Within DFT-r2SCAN, W3Ni4Pd4 (Immm) is found to have a density of 13.62 g/cm³, a cohesive energy of 5.37 eV/atom and a states at Fermi level of 0.618 per eV per atom. Within DFT-r2SCAN, monoclinic Ca2MgMoO6 (P21/c, no. 14) is found to have a density of 4.29 g/cm³, an energy above competing phases of 0 meV/atom and a cohesive energy of 5.74 eV/atom. orthorhombic AsCu12S16Sb3 (Amm2, no. 38) was studied in DFT-r2SCAN, where its density equals 4.67 g/cm³, its energy above competing phases equals 19 meV/atom and its cohesive energy equals 3.57 eV/atom. Mg(OH)Br (P3m1) was studied in DFT-r2SCAN, where its density equals 3.52 g/cm³, its energy above competing phases equals 72 meV/atom and its cohesive energy equals 3.83 eV/atom. Within DFT-r2SCAN, monoclinic FeN3Ti2 (P21/m, no. 11) is found to have a density of 5.65 g/cm³, an energy above competing phases of 56 meV/atom, a cohesive energy of 6.04 eV/atom and a states at Fermi level of 0.27 per eV per atom. Within DFT-r2SCAN, cubic Nb4Ru5Sn4 (P-43m, no. 215) is found to have a density of 9.29 g/cm³, an energy above competing phases of 82 meV/atom, a cohesive energy of 5.68 eV/atom and a states at Fermi level of 0.92 per eV per atom. Within rev-vdW-DF2, RuIr8(NH3)2(AsS)8(S2) (P21/c) is found to have a density of 8.60 g/cm³ and an energy above competing phases of 43 meV/atom. Within r2SCAN+rVV10, monoclinic B2Cu2S3Se (C2, no. 5) is found to have a density of 4.61 g/cm³, an energy above competing phases of 17 meV/atom and a cohesive energy of 4.47 eV/atom. monoclinic AgO3Te (P21/m, no. 11) was studied in DFT-r2SCAN, where its density equals 6.81 g/cm³, its energy above competing phases equals -7 meV/atom and its cohesive energy equals 3.53 eV/atom. Within DFT-r2SCAN, hexagonal Bi2Cr12CsNb16Si6V9 (P-6m2, no. 187) is found to have a density of 7.31 g/cm³, an energy above competing phases of 127 meV/atom, a cohesive energy of 4.97 eV/atom and a states at Fermi level of 0.74 per eV per atom. orthorhombic BaCaGa4O8 (Imm2, no. 44) was studied in DFT-r2SCAN, where its density equals 4.96 g/cm³, its energy above competing phases equals -8 meV/atom and its cohesive energy equals 5.16 eV/atom. tetragonal AsPd2Pt (I-4, no. 82) was studied in DFT-HSE06, where its density equals 13.12 g/cm³ and its energy above competing phases equals 21 meV/atom.